Calculated properties

FeSeSN3Cl2 (#2) by TASK → largest atomic spin magnetic moment 3.273 μB
Zr2N2O (#139), (100) plane strained biaxially by +3%, remaining dimensions unchanged by GW (G0W0 from HSE06) → calculated energy gap 3.18 eV
HIrS2 (Pmn21) by DFT-LDA (remark: doubtful) → CBM effective mass 0.24 m0
CSe2 (#62), under 4 GPa pressure by HSE06+D3 → mean atomic volume 23.1 Å³ per atom
Al4In3P4As3 (#160) by MACE-MPA-0 (machine-learned potential) → shear modulus (VRH average) 31.24 GPa, Young's modulus E in the Hill approximation 82.26 GPa, c11 125.1 GPa, c12 53.93 GPa, c13 44.40 GPa, c33 137.5 GPa
Y2Pd6In (P-3m1) by r2SCAN meta-GGA (remark: without LO-TO splitting) → highest-frequency Γ mode without LO–TO splitting 259 cm⁻¹
Cs2UI6 (P-3m1) by PET-OMat-S (machine-learned potential) → mean atomic volume 51.4 Å³ per atom
Zr4C2NO (#2) by SevenNet-l3i5 (machine-learned potential) → mean atomic volume 12.7 Å³ per atom